{"compound": "CBr4N2S3", "space_group": "Pna21", "system": "at 2 GPa", "method": "rVV10", "cell volume per atom [Å3/atom]": 21.5}
{"compound": "cubic Pd3Sn", "space_group": "Fm-3m, no. 225", "method": "LDA", "formation enthalpy [eV per atom]": -0.48}